When UOSe (P4/nmm) is calculated with r2SCAN meta-GGA, the magnetic moment on the uranium atom is 1.73 Bohr magnetons, the magnetic moment on the oxygen atom is -0.05 Bohr magnetons and the magnetic moment on the selenium atom is -0.05 Bohr magnetons. Measurements on UOSe (P4/nmm) find an ordered moment of 2.21 μB (for U, neutron diffraction).
When GeMoO$_4$ (I4$_1$md) is calculated with r2SCAN+U, the magnetic moment on the molybdenum atom is 1.13 Bohr magnetons.
When Rb2KVI6 (R-3) is calculated with r2SCAN+U+rVV10, the magnetic moment on the vanadium atom is 2.00 Bohr magnetons.
We ran r2SCAN meta-GGA on Fr$_3$YbF$_6$ (R$\bar{3}$m) and found that its magnetic moment on the ytterbium atom is 0.96 Bohr magnetons.
When Y2Co2Zn (Immm) is calculated with r2SCAN meta-GGA, the magnetic moment on the yttrium atom is -0.11 Bohr magnetons and the magnetic moment on the cobalt atom is 1.43 Bohr magnetons.
When Mg$_{10}$FeO$_{11}$ (P$\bar{1}$) is calculated with r2SCAN+U, the magnetic moment on the iron atom is 3.44 Bohr magnetons.
When TlCoGaF$_6$ (C2) is calculated with r2SCAN+U, the magnetic moment on the cobalt atom is 2.65 Bohr magnetons.
When Fe$_8$Co$_2$Rh (C2/m) is calculated with r2SCAN meta-GGA, the magnetic moment on the cobalt atom is 1.99 Bohr magnetons and the magnetic moment on the rhodium atom is 0.93 Bohr magnetons.
We ran r2SCAN meta-GGA on UFeSi (Pnma) and found that its magnetic moment on the uranium atom is 2.00 Bohr magnetons and its magnetic moment on the iron atom is -2.05 Bohr magnetons.
We ran r2SCAN+U on SrLaMn2O6 (I-42m) and found that its magnetic moment on the manganese atom is 3.11 Bohr magnetons.
We ran r2SCAN+rVV10 on Tl3Cu2SnBr9 (P-3m1) and found that its magnetic moment on the copper atom is 0.13 Bohr magnetons.
When Ce(H$_2$PO$_2$)$_3$·H$_2$O (P$\bar{1}$) is calculated with r2SCAN+rVV10, the magnetic moment on the cerium atom is 0.95 Bohr magnetons.
When Rb2NpBr4Cl2 (C2/m) is calculated with r2SCAN+rVV10, the magnetic moment on the neptunium atom is 2.87 Bohr magnetons.
When CrCo$_3$Ni$_2$ (C2/m) is calculated with r2SCAN meta-GGA, the magnetic moment on the chromium atom is -2.73 Bohr magnetons.
When GaTiF$_6$ (P$\bar{1}$) is calculated with r2SCAN+U, the magnetic moment on the titanium atom is 0.72 Bohr magnetons.
When EuBS$_3$O$_{12}$ (C2/c) is calculated with r2SCAN meta-GGA, the magnetic moment on the europium atom is 5.97 Bohr magnetons.
When Ca$_2$TiNi$_3$As$_4$ (P$\bar{4}$m2) is calculated with r2SCAN meta-GGA, the magnetic moment on the titanium atom is 0.26 Bohr magnetons.
We ran r2SCAN meta-GGA on Y$_4$CoIr (C2/c) and found that its magnetic moment on the cobalt atom is -1.13 Bohr magnetons and its magnetic moment on the iridium atom is 0.05 Bohr magnetons.
When Fe6IrPt (P4/mmm) is calculated with r2SCAN meta-GGA, the magnetic moment on the iridium atom is 0.84 Bohr magnetons and the magnetic moment on the platinum atom is 0.55 Bohr magnetons.
When MgVRhIr (P4mm) is calculated with r2SCAN meta-GGA, the magnetic moment on the vanadium atom is 0.78 Bohr magnetons.
When US4I (P-1) is calculated with r2SCAN+rVV10, the magnetic moment on the uranium atom is 1.32 Bohr magnetons and the magnetic moment on the iodine atom is -0.08 Bohr magnetons.
When GdMnTeO$_6$ (C2/c) is calculated with r2SCAN+U, the magnetic moment on the gadolinium atom is 6.87 Bohr magnetons and the magnetic moment on the manganese atom is 3.37 Bohr magnetons.
When Sc$_3$ZrSn$_2$ (Cmmm) is calculated with r2SCAN meta-GGA, the magnetic moment on the zirconium atom is 0.70 Bohr magnetons and the magnetic moment on the tin atom is -0.06 Bohr magnetons.
We ran r2SCAN meta-GGA on EuNpO4(OH)·H2O (P-1) and found that its magnetic moment on the europium atom is 6.07 Bohr magnetons.
When Mn$_2$Ni$_3$Zn (P4/mmm) is calculated with r2SCAN meta-GGA, the magnetic moment on the manganese atom is 3.72 Bohr magnetons.
We ran r2SCAN+U+rVV10 on Cs$_3$Cr$_2$Cl$_7$ (I4/mmm) and found that its magnetic moment on the chromium atom is 3.55 Bohr magnetons.
When CsPtF6 (R-3m) is calculated with r2SCAN meta-GGA, the magnetic moment on the platinum atom is 0.40 Bohr magnetons and the magnetic moment on the fluorine atom is 0.07 Bohr magnetons.
When Ag$_2$SbF$_8$ (C2/m) is calculated with r2SCAN+rVV10, the magnetic moment on the silver atom is 0.31 Bohr magnetons.
When TaFeCo (Imma) is calculated with r2SCAN meta-GGA, the magnetic moment on the tantalum atom is -0.22 Bohr magnetons, the magnetic moment on the iron atom is 2.38 Bohr magnetons and the magnetic moment on the cobalt atom is 1.30 Bohr magnetons.
We ran r2SCAN meta-GGA on ZrTiCo$_2$ (Fm$\bar{3}$m) and found that its magnetic moment on the zirconium atom is -0.19 Bohr magnetons, its magnetic moment on the titanium atom is -0.35 Bohr magnetons and its magnetic moment on the cobalt atom is 1.47 Bohr magnetons.
When Sc$_2$HfCo$_3$ (P4/mmm) is calculated with r2SCAN meta-GGA, the magnetic moment on the scandium atom is -0.34 Bohr magnetons and the magnetic moment on the hafnium atom is -0.26 Bohr magnetons.
When TiTa$_4$Se$_8$ (P6$_3$/mmc) is calculated with r2SCAN meta-GGA, the magnetic moment on the titanium atom is 0.78 Bohr magnetons.